| formula | space group | case | functional | remark | energy of substitution [eV] |
|---|---|---|---|---|---|
| InGa5P2As4 | P3m1 | Ge substituting for Ga (Ge_{Ga}) (site 5 of 5), 1/15 substitution | DFT-PBE | doubtful: it includes the strain energy of another functional's geometry | 1.19 |
| Na3PSe4 | P-421c | Ge substituting for P, 1 in 4 | AM05 | doubtful: it includes the strain energy of another functional's geometry | 0.30 |
| calcite-type aluminum orthoborate | - | Ge substituting for B (Ge_{B}), 1/8 substitution | SCAN | doubtful: it includes the strain energy of another functional's geometry | 6.48 |
| MgZn2O3 | P3m1 | Y substituting for Mg (Y_{Mg}), biaxially strained by +0.75% in the (0001) plane ({111} in cubic notation), substituted fraction 1/4 | DFT-PBE | - | -0.50 |
| WMoS2Se2 | P-6m2 | Nb substituting for W, 1 in 4 | PBE+D3(BJ) | - | -0.98 |
| selenium | Pbam | substitutional S (S_{Se}), 1/32 substitution | DFT-PBE | - | 0.40 |
| germanium monosulfide | - | As substituting for S (As_{S}) in a sheet, 1/16 substitution | DFT-PBE | - | 1.55 |
| hcp silver | P63/mmc | substitutional Mg (Mg_{Ag}), 1/36 substitution | PET-OMAD-S (machine-learned potential) | - | -0.66 |
| beta-gallium(II) sulfide | - | Cd substituting for Ga (Cd_{Ga}), (0001)-oriented, in-plane biaxial strain of -2.25%, 1 of 16 sites doped | r²SCAN+D3(BJ) | doubtful: it includes the strain energy of another functional's geometry | 1.87 |
| silicon carbide | Pmm2 | Ga substituting for C (Ga_{C}) (next to 4 C), (010)-oriented, in-plane biaxial strain of +2.4%, 1 of 16 sites doped | TPSS | doubtful: it includes the strain energy of another functional's geometry | -2.73 |
| W2MoS6 | P1 | Ta substituting for Mo, 1 in 4 | PBE+D3(BJ) | - | -0.62 |
| Ti3CN2 | P-3m1 | Sn substituting for Ti (Sn_{Ti}) (next to 3 C and 3 N), 1/12 substitution | TPSS | doubtful: it includes the strain energy of another functional's geometry | 6.21 |
| ordered GaTe0.5Se0.5 | R3m | I substituting for Te (I_{Te}), ε_biaxial = -1%, strain plane (0001) in the ordered-cell basis, doping level 1/7 | PET-MAD-S 1.6+D3(BJ) (machine-learned potential) | - | 0.40 |
| In3AsSb2 | P-3m1 | Ge substituting for As, 1 in 4 | PET-OMAD-S (machine-learned potential) | - | 0.50 |
| PbCdTe2 | R-3m | Fe substituting for Pb (Fe_{Pb}), 1/7 substitution | DFT (r2SCAN) | doubtful: it includes the strain energy of another functional's geometry | 2.00 |
| FeB-type lanthanum monosilicide | Pnma | Al substituting for Si (Al_{Si}), 1/16 substitution | PBE+D4 | doubtful: it includes the strain energy of another functional's geometry | 0.71 |